{"compound": "Sc₃Ru₂Au", "space_group": "P4/mmm", "method": "PBEsol", "remark": "doubtful", "Drude plasma energy (mean over directions) [eV]": 4.455, "Drude plasma energy (in the basal plane) [eV]": 4.319}
{"compound": "La₂Al₃Ga", "space_group": "Pmm2", "system": "in the La₂Al₃Si lattice", "method": "PBEsol", "Drude plasma energy (mean over directions) [eV]": 3.584, "resistivity times mean free path, ρλ (mean over directions) [10⁻¹⁶ Ω m²]": 18.36}
{"compound": "Ba₂PtAl₂", "space_group": "R-3m", "method": "PBEsol", "Drude plasma energy (mean over directions) [eV]": 3.554, "Drude plasma energy (in the basal plane) [eV]": 3.924, "Drude plasma energy (along c) [eV]": 2.666, "resistivity times mean free path, ρλ (mean over directions) [10⁻¹⁶ Ω m²]": 15.77, "resistivity times mean free path, ρλ (in the basal plane) [10⁻¹⁶ Ω m²]": 13.54, "resistivity times mean free path, ρλ (along c) [10⁻¹⁶ Ω m²]": 23.48}
{"compound": "LaTaAs", "space_group": "P4/nmm", "method": "r²SCAN", "Drude plasma energy (mean over directions) [eV]": 3.906, "Drude plasma energy (in the basal plane) [eV]": 4.357, "Drude plasma energy (along c) [eV]": 2.792, "resistivity times mean free path, ρλ (mean over directions) [10⁻¹⁶ Ω m²]": 13.91, "resistivity times mean free path, ρλ (in the basal plane) [10⁻¹⁶ Ω m²]": 11.01, "resistivity times mean free path, ρλ (along c) [10⁻¹⁶ Ω m²]": 29.42}
{"compound": "Sr₂CaInC", "space_group": "P4/mmm", "method": "PBEsol", "Drude plasma energy (mean over directions) [eV]": 2.454, "Drude plasma energy (in the basal plane) [eV]": 2.483, "Drude plasma energy (along c) [eV]": 2.394, "resistivity times mean free path, ρλ (mean over directions) [10⁻¹⁶ Ω m²]": 15.90, "resistivity times mean free path, ρλ (in the basal plane) [10⁻¹⁶ Ω m²]": 15.61, "resistivity times mean free path, ρλ (along c) [10⁻¹⁶ Ω m²]": 16.50}
{"compound": "ZrTa2NbSi2", "space_group": "Cm", "method": "PBEsol", "remark": "doubtful", "Drude plasma energy (mean over directions) [eV]": 3.933}
{"compound": "TaNbAsP", "space_group": "Imm2", "method": "PBEsol", "remark": "doubtful", "Drude plasma energy (mean over directions) [eV]": 1.550}
{"compound": "Zn₃Ag", "space_group": "P-6m2", "method": "PBEsol", "Drude plasma energy (mean over directions) [eV]": 8.250, "Drude plasma energy (in the basal plane) [eV]": 8.180, "Drude plasma energy (along c) [eV]": 8.387, "resistivity times mean free path, ρλ (mean over directions) [10⁻¹⁶ Ω m²]": 9.693, "resistivity times mean free path, ρλ (in the basal plane) [10⁻¹⁶ Ω m²]": 9.384, "resistivity times mean free path, ρλ (along c) [10⁻¹⁶ Ω m²]": 10.38}
{"compound": "ScHfW4", "space_group": "F-43m", "method": "PBEsol", "Drude plasma energy (mean over directions) [eV]": 4.199, "resistivity times mean free path, ρλ (mean over directions) [10⁻¹⁶ Ω m²]": 14.58, "Poisson's ratio (Hill average)": 0.325, "longitudinal speed of sound in a polycrystal [km/s]": 4.716, "transverse speed of sound in a polycrystal [km/s]": 2.400, "elastic Debye temperature [K]": 306.1}
{"compound": "Al₂NP", "space_group": "P-4m2", "method": "LDA", "Drude plasma energy (mean over directions) [eV]": 1.601, "Drude plasma energy (in the basal plane) [eV]": 1.654, "Drude plasma energy (along c) [eV]": 1.490, "resistivity times mean free path, ρλ (mean over directions) [10⁻¹⁶ Ω m²]": 87.73, "resistivity times mean free path, ρλ (in the basal plane) [10⁻¹⁶ Ω m²]": 72.90, "resistivity times mean free path, ρλ (along c) [10⁻¹⁶ Ω m²]": 147.9}
{"compound": "NiCu₂Al₃", "space_group": "Cmmm", "method": "PBEsol", "remark": "doubtful", "Drude plasma energy (mean over directions) [eV]": 6.648}
{"compound": "CuZrGe", "space_group": "I4/mmm", "system": "in the CuTiGe lattice", "method": "r²SCAN", "remark": "doubtful", "Drude plasma energy (mean over directions) [eV]": 4.454, "Drude plasma energy (in the basal plane) [eV]": 4.590, "Drude plasma energy (along c) [eV]": 4.171, "resistivity times mean free path, ρλ (along c) [10⁻¹⁶ Ω m²]": 18.84}